Calculated properties

Crystal, Functional, Remark, Result, measured
AlP/GaP on GaAs0.5625P0.4375(001), HSE06 + spin-orbit coupling, -, conduction band offset ΔEc (positive if lower in AlP) 0.432 eV; valence band offset ΔEv (positive if lower in GaP) -0.630 eV; calculated Eg(AlP) 2.07 eV; calculated Eg(GaP) 1.87 eV, the interface of AlP with GaP (zincblende): valence band offset = 0.55 eV (GaP's edge is the higher)
"GaAs₀.₁₈₇₅P₀.₈₁₂₅/AlAs₀.₆₈₇₅P₀.₃₁₂₅ heterostructure, strained to GaAs (110)", HSE06 + spin-orbit coupling, -, conduction band offset ΔEc (positive if lower in GaAs₀.₁₈₇₅P₀.₈₁₂₅) -0.147 eV; valence band offset ΔEv (positive if lower in AlAs₀.₆₈₇₅P₀.₃₁₂₅) 0.410 eV; calculated Eg(GaAs₀.₁₈₇₅P₀.₈₁₂₅) 1.72 eV; calculated Eg(AlAs₀.₆₈₇₅P₀.₃₁₂₅) 1.98 eV, -
"GaSb/In₀.₃₁₂₅Ga₀.₆₈₇₅As₀.₅₆₂₅Sb₀.₄₃₇₅ heterostructure, strained to GaSb (001)", HSE06 + spin-orbit coupling, -, conduction band offset ΔEc (positive if lower in GaSb) -0.551 eV; valence band offset ΔEv (positive if lower in In₀.₃₁₂₅Ga₀.₆₈₇₅As₀.₅₆₂₅Sb₀.₄₃₇₅) 0.172 eV; calculated Eg(GaSb) 0.589 eV; calculated Eg(In₀.₃₁₂₅Ga₀.₆₈₇₅As₀.₅₆₂₅Sb₀.₄₃₇₅) 0.210 eV, -
"MgS/Ge heterostructure, strained to Ge (110)", HSE06 + spin-orbit coupling, this method failed a lab check: barrier for electrons, conduction band offset ΔEc (positive if lower in MgS) -0.502 eV, -